Computed values

InO<sub>12</sub>Sc<sub>7</sub> [Pm] by r2SCAN+D3(BJ)-ATM (remark: doubtful: it includes the strain energy of another functional's geometry) => energy of mixing from Sc2O3 and In2O3 in the Pnma structure 7.779 meV/atom